DFT results

optB88-vdW//rev-vdW-DF2 gives O<sub>3</sub>(ads) → O<sub>2</sub>(ads) + O(ads) on Rh(211) at a CH<sub>2</sub>CHCH<sub>2</sub> precoverage of 2.8 nm⁻² (1.07 nm² cell) (remark: the same calculation in rev-vdW-DF2 missed its lab check on clean surfaces' barriers; the layer rearranges into a higher form than its reference, and a lower one may exist; no saddle, as the path falls straight to the products; the top lies below the separated reactants or products) a peak energy of the proposed pathway relative to the adsorbed products at infinite separation of 2.48 eV and a highest energy on the proposed pathway, relative to the vapor-phase reactant of -2.93 eV.
optB88-vdW//rev-vdW-DF2 predicts that Ti–Cl bond cleavage in TiCl* on Al-terminated Al<sub>3</sub>Ti(110) precovered to 5.7 Al(CH<sub>3</sub>) per nm² (1.4 nm² cell) (remark: the same calculation in rev-vdW-DF2 missed its lab check on clean surfaces' barriers; the layer rearranges into a lower form than its reference; an adsorbed state may be short-lived; the layer has a lower arrangement that the search missed; the search may have missed a lower arrangement of the layer; no saddle, and the path may rise further) has a peak energy of the proposed pathway relative to the adsorbed products at infinite separation of 0.60 eV.